CCSD(T)//ωB97X-D3(BJ) gives the gas-phase protolysis In(CH3)2Cl + HCl → In(CH3)Cl2 + CH4 (remark: the same calculation in ωB97M-V missed its lab check on activation energies; its basis overbinds saddles with such heavy atoms, so the barrier is probably too low) an activation enthalpy ΔH‡ at 298 K for the singlet pathway from isolated reactants of 37.5 kJ/mol.